Calculated properties

Q: What does rev-vdW-DF2//r²SCAN+rVV10 give for the reaction O-H* + Mo(NtBu)2(NMe2)2 → O-Mo(NtBu)(NHtBu)(NMe2)2* (Mo(NtBu)2(NMe2)2 = bis(tert-butylimido)bis(dimethylamido)molybdenum) on amorphous MoO3 with 4.1 OH per nm² (a model of molybdenum's native oxide) (1.46 nm² cell) (remark: not checked against measurements; one patch of a glass that a learned potential made)?
A: The E(adsorbed products) − E(separated reactants) is -1.96 eV.

Task: estimate the RPBE//r²SCAN+rVV10 result for the reaction Ga (second layer) + Si (top layer) → Ga (top layer) + Si (second layer) (direct exchange between the top two layers; the two bonded atoms swap places directly, with no adatom or vacancy to help) on 2×1-reconstructed clean Si(001) surface at +3.0% biaxial in-plane strain (lateral cell area of 2.51 nm²) (remark: not checked against measurements; a bare dimer is flat rather than buckled in some state; on this stretched face a flat dimer may be lower; other bonds change too).
Answer: reaction energy (negative = exothermic) -0.53 eV

Task: estimate the PBE0-D3(BJ) on r²SCAN+rVV10 geometries result for the reaction Si-O + NH3 → Si-NH2 + H-O of one molecule with one Si-O bond in amorphous Si₄₀O₇₀ (SiOₓ, x = 1.75) (single typical bond, r = 1.63 Å, nearest neighbors 3 O + 1 Si for the attacked Si and 2 Si for the leaving O, θ(Si–O–Si) = 147°) (remark: the same calculation in r2SCAN+rVV10 missed its lab check on reaction energies; the glass is a bond-switching model; other bonds change too; the attacked bond doesn't fully break).
Answer: overall reaction energy from the free gas molecule and guest-free glass to the product (negative if downhill) 1.03 eV

Q: What does RPBE//r²SCAN+rVV10 give for the reaction Ru(chd)(CO)3 → RuC9H8O3* (in which its Ru-C bond parts; Ru(chd)(CO)3 = tricarbonyl(1,3-cyclohexadiene)ruthenium) on clean (111) surface of platinum (slab cell with a surface area of 1.07 nm²) (remark: not checked against measurements; its electronic state is in doubt)?
A: The E(adsorbed products) − E(separated reactants) is -0.17 eV.

Task: estimate the r²SCAN+rVV10//rev-vdW-DF2 result for the dissociation of CH₃NH₂* into CH₂NH₂* and H* on the Si-terminated TiSi(210) surface (lattice parameters b < c < a) (remark: not checked against measurements).
Answer: ΔEr (each adsorbed species calculated separately) 0.63 eV

Q: What does optB88-vdW//rev-vdW-DF2 give for the surface step AlH₃* + CuCl* → AlH₃Cl* + Cu* on the aluminum-terminated (001) face of θ-CuAl₂ (remark: this method puts whole depositions too far uphill; the surface itself rearranges)?
A: The ΔEr (each adsorbed species calculated separately) is -0.12 eV.

Q: What does RPBE//rev-vdW-DF2 give for the reaction Ir(C2H4)(Cp)* → Ir(Cp)* + C2H4* on Si-terminated IrSi(011) (axes b < a < c) (remark: this method puts whole depositions too far uphill)?
A: The ΔEr (each adsorbed species calculated separately) is -1.13 eV.

Task: estimate the rev-vdW-DF2 result for the reaction AlH(CH3)* → Al(CH3)* + H* on Al-terminated Al3Ti(110) (remark: this method puts whole depositions too far uphill).
Answer: ΔEr (each adsorbed species calculated separately) 0.03 eV

Task: estimate the optB88-vdW//r²SCAN+rVV10 result for the reaction HfCl4 → HfCl3* + Cl* at a full inhibitor layer of butanethiol (bound by BuSH → C4H9S* + ½ H2; 5.6 per nm²) on bare TiN(100) (1.78 nm² cell) (remark: not checked against measurements; other bonds change too; the inhibitors move aside, over an unknown barrier; the reference layer relaxed to a lower form).
Answer: E(adsorbed products) − E(separated reactants) 0.70 eV

Task: estimate the rev-vdW-DF2//r²SCAN+rVV10 result for the etch step (*Ge)(*GeCl)(*Si)SiCl → the surface without it + SiCl2(g) (SiCl2 leaving, with its neighbour's Cl) on Si₀.₅Ge₀.₅(100)(2×1) with one Cl per dimer atom (A = 1.22 nm² per surface cell) (remark: not checked against measurements; one random arrangement of the alloy).
Answer: reaction energy with products at infinite separation, best site found 3.58 eV

Task: estimate the HSE06-D3(BJ)//r²SCAN+rVV10 result for the etch step (*O)3Sn(OH) + HF(g) → (*O)3SnF + H2O(g) (HF replacing OH; Sn in place of the reacting Si atom) on single-silanol-terminated (101) surface of α-cristobalite SiO₂ with a hydroxyl density of 4.9 nm⁻² (1.63 nm² slab model) (remark: not checked against measurements).
Answer: relative energy of the separated products (separated reactants = 0) -0.09 eV, energy of reaction from infinitely separated reactants to surface-bound products prior to desorption -0.79 eV and E_des of the gaseous product 0.70 eV

Q: What does optB88-vdW//rev-vdW-DF2 give for MoOI₃* dissociation to MoOI₂* + I* on Si/Mo(110) with 14.3 Si atoms/nm² (lateral cell area: 1.12 nm²) (remark: this method puts whole depositions too far uphill; the surface itself rearranges)?
A: The ΔEr (each adsorbed species calculated separately) is 0.13 eV.

Q: What does rev-vdW-DF2//r²SCAN+rVV10 give for the reaction Ru(tmm)(CO)3 → Ru(tmm)(CO)2* + CO (Ru(tmm)(CO)3 = tricarbonyl(trimethylenemethane)ruthenium) at a full inhibitor layer of acetylacetone (enol) (bound by Hacac + OH* → C5H7O2* + H2O; 3.1 per nm²), less one molecule per cell, on amorphous Ta2O5 with 4.7 OH per nm² (1.27 nm² cell) (remark: not checked against measurements; one patch of a glass that a learned potential made; the slab has a lower form)?
A: The E(adsorbed products) − E(separated reactants) is 0.58 eV and the overall energy change of reaction from isolated reactants to isolated products is 0.73 eV.

Task: estimate the optB88-vdW//r²SCAN+rVV10 result for the reaction Mo(cht)(CO)3 → Mo(cht)(CO)2* + CO* (Mo(cht)(CO)3 = tricarbonyl(cycloheptatriene)molybdenum) at a full inhibitor layer of acetylacetone (enol) (bound by Hacac → C5H7O2* + ½ H2; 2.7 per nm²) on clean (110) surface of tungsten (slab cell with a surface area of 1.48 nm²) (remark: not checked against measurements; other bonds change too).
Answer: E(adsorbed products) − E(separated reactants) -0.55 eV

Task: estimate the rev-vdW-DF2//r²SCAN+rVV10 result for the etch step *TiF + HF(g) → *TiF-F + H (on 1 O) (HF splitting its H-F bond; once the site has reacted with 1 HF) on bare (001) face of tetragonal-phase SrTiO₃, terminated by a TiO₂ plane (A = 1.21 nm² per surface cell) (remark: not checked against measurements; a surface atom is also pulled from its site).
Answer: reaction energy relative to the separated reactants -0.75 eV

Task: estimate the RPBE//rev-vdW-DF2 result for the reaction Ni(tmeda)Cl2* → NiCl2* + tmeda* on Ni/Si-terminated NiSi(111) (tmeda: tetramethylethylenediamine) (remark: this method puts whole depositions too far uphill; may be bound too weakly, as this method favours another spin).
Answer: ΔEr (each adsorbed species calculated separately) -1.09 eV

Q: What does rev-vdW-DF2 give for the conversion of adsorbed CH₃C(C)C(C)CH₃ and adsorbed oxygen into adsorbed CH₃C(C)C(C)CH₂ and adsorbed OH on Ru(0001) (remark: not checked against measurements)?
A: The ΔEr (each adsorbed species calculated separately) is 0.64 eV.

Task: estimate the rev-vdW-DF2 result for cleavage of bromine from surface-bound SiBr₂N(CH₃)₂, with SiBrN(CH₃)₂ and Br both staying adsorbed, on tetragonal MoSi₂(112) terminated by silicon (remark: not checked against measurements).
Answer: ΔEr (each adsorbed species calculated separately) -0.18 eV

Task: estimate the r²SCAN+rVV10//rev-vdW-DF2 result for the surface dissociation step CH₃N* + * → CH₂N* + H* on Al/Sc-terminated Al₃Sc(111) (remark: not checked against measurements).
Answer: ΔEr (each adsorbed species calculated separately) 0.74 eV

Q: What does r²SCAN+rVV10//rev-vdW-DF2 give for the reaction RhO(EtCp)* → RhO* + (EtCp)* on Rh(211) (remark: this method puts whole depositions too far uphill; a bond is so stretched that an adsorbate may be little more than its pieces; the slab's lower magnetic state isn't used)?
A: The ΔEr (each adsorbed species calculated separately) is -0.04 eV.

Task: estimate the r²SCAN+rVV10//rev-vdW-DF2 result for the formation of C5H5* and SiH₂* from cyclo[CH(SiH₂)CHCHCHCH]* on PtSi(011) with Si termination (lattice constants b < a < c) (remark: not checked against measurements).
Answer: ΔEr (each adsorbed species calculated separately) 0.49 eV

Q: What does r²SCAN+rVV10//rev-vdW-DF2 give for Ta(NH₃)* dissociation to Ta(NH₂)* + H* over ε-TaN(101̄1) with N termination (remark: this method puts whole depositions too far uphill)?
A: The ΔEr (each adsorbed species calculated separately) is -1.56 eV.

Q: What does rev-vdW-DF2 give for SiCl₃F(ads) → SiCl₃(ads) + F(ads) on Si-terminated TaSi₂(101̄2) (remark: not checked against measurements)?
A: The ΔEr (each adsorbed species calculated separately) is -0.46 eV.

Q: What does rev-vdW-DF2//r²SCAN+rVV10 give for the reaction O-H* + Mo(PhEt)2 → O-Mo(PhEt)(PhEt·H)* (Mo(PhEt)2 = bis(ethylbenzene)molybdenum) at a full inhibitor layer of acetylacetone (enol) (bound by Hacac + OH* → C5H7O2* + H2O; 3.6 per nm²), less one molecule per cell, on amorphous Al₂O₃ surface with an OH density of 7.2 nm⁻² (slab cell with a surface area of 1.11 nm²) (remark: not checked against measurements; one patch of a glass that a learned potential made; the slab has a lower form)?
A: The E(adsorbed products) − E(separated reactants) is 1.54 eV.